When SrRuO3 [Pnma] (+2.25% shear strain between [010] and [100]) is calculated with PBEsol, the calculated electronic band gap is 0.00 eV. Experimentally, unstrained SrRuO3 (Pnma) has a band gap of 0 eV (a metal, no gap).

When C20H12As4S4 [C2/c, no. 15] is calculated with HSE06+D3(BJ), the calculated electronic band gap is 1.53 eV.

When C10H24Cu2N4O8 [P-1, no. 2] is calculated with HISS (remark: not the ground state), the calculated electronic band gap is 4.36 eV.

We ran HSE06 on Mg3SnSe2Te2 [R3m] (-1.2% biaxial strain in the (11-20) plane) and found that its calculated electronic band gap is 0.64 eV.

When C2H6Cl2SO [P2_1, no. 4] (external pressure of 6 GPa) is calculated with DD-r2SCANH, the calculated electronic band gap is 4.64 eV.

When C15 ScIr2 is calculated with r2SCAN, the calculated electronic band gap is 0.00 eV. Experimentally, it has a band gap of 0 eV (C15, a metal, no gap).

We ran PBEsol on Li2MgSiS4 [I-4, no. 82] and found that its calculated electronic band gap is 3.32 eV.

When the sodium magnesium tin chloride Na2MgSnCl6 [R3, no. 146] is calculated with HSE06, the calculated electronic band gap is 4.55 eV.

When ordered YAs0.25Sb0.75 [Cmmm, no. 65] is calculated with SCAN+rVV10, the calculated electronic band gap is 0.00 eV.

We ran HSE06+D3(BJ) on Nb3TeI7 [P3m1] (+1.6% uniaxial strain along [11-20]) and found that its calculated electronic band gap is 1.19 eV.

We ran HSE06 on Zn7S5SeTe [R3m, no. 160] and found that its calculated electronic band gap is 1.21 eV.

When delafossite CuAlO2 [R-3m, no. 166] (-2% [0001] uniaxial strain) is calculated with r2SCAN, the calculated electronic band gap is 2.46 eV.

We ran MS0 on the tungsten molybdenum vanadium telluride W2MoVTe8 [P3m1, no. 156] and found that its calculated electronic band gap is 0.18 eV.

We ran PBEsol on Tl3SeO4F [I4/mcm] and found that its calculated electronic band gap is 2.67 eV.

We ran HSE06+D3(BJ) on C7H10O5 [P2_1, no. 4] (external pressure of 3 GPa) and found that its calculated electronic band gap is 6.17 eV.

We ran HSE06 on CS2 [P4_2/mnm, no. 136] (external pressure of 0.5 GPa) and found that its calculated electronic band gap is 3.53 eV.

We ran GW (G0W0@r2SCAN) on Mg2Zn4Se5Te [Cm] (-1% biaxial strain in the (100) plane) and found that its calculated electronic band gap is 2.44 eV.

We ran LDA on L12 PtCo3 (-2.4% (110) biaxial strain) and found that its calculated electronic band gap is 0.00 eV.

We ran HSE06 on ordered CuAl0.5In0.5O2 [R-3m, no. 166] and found that its calculated electronic band gap is 1.98 eV.

We ran HSE06 on the cobalt nickel selenide CoNi2Se4 [C2/m, no. 12] (-0.5% (010) biaxial strain) and found that its calculated electronic band gap is 0.00 eV.

When the calcium iron oxide CaFe3O4 [Pm-3m, no. 221] (FM configuration) is calculated with HSE06 (remark: doubtful), the calculated electronic band gap is 1.48 eV.

When the yttrium gallium aluminum phosphide Y3GaAl3P7 [R3m, no. 160] is calculated with HSE06, the calculated electronic band gap is 2.01 eV.

We ran LDA (VWN) on the Ce-Pt-In compound CePt4In [F-43m, no. 216] and found that its calculated electronic band gap is 0.00 eV. Experimentally, CePt4In (F-43m) has a band gap of 0 eV (cubic, a metal, no gap).

We ran HSE06 on CeSn [I41/amd] and found that its calculated electronic band gap is 0.00 eV.

When Cu2ZnSnS2Se2 [C2] is calculated with PBEsol, the calculated electronic band gap is 0.00 eV.

When GaSb2Se [R3m, no. 160] (strained +5.4% in shear between [0001] and [11-20]) is calculated with rev-vdW-DF2, the calculated electronic band gap is 0.00 eV.

We ran r2SCAN on ordered Mg0.4Zn0.6S [Imm2, no. 44] (+1% [010] uniaxial strain) and found that its calculated electronic band gap is 3.09 eV.

When ordered In0.6Al0.4P0.6As0.4 [R3m, no. 160] is calculated with HSE06, the calculated electronic band gap is 1.46 eV.

When the aluminum boride AlB2 [P6/mmm, no. 191] (strained +1.2% in shear between [11-20] and [1-100]) is calculated with HSE06, the calculated electronic band gap is 0.00 eV.

When C2H4N2S2 [P2_1/c, no. 14] (external pressure of 3 GPa) is calculated with DD-r2SCANH, the calculated electronic band gap is 3.89 eV.

When TaW5Mo4 [P4/mmm] (-1.5% biaxial strain in the (001) plane) is calculated with r2SCAN-L, the calculated electronic band gap is 0.00 eV.

We ran PBEsol on the manganese titanium selenide MnTi2Se4 [C2/m, no. 12] (FM configuration) and found that its calculated electronic band gap is 0.00 eV.